Calculations on the (001) surface of PdNi2B in Cmcm (6.6 Å film) with PBEsol yield a near-Fermi-level density of states (DOS, window half-width ≈ 0.2 eV) of 0.678 states/eV per atom.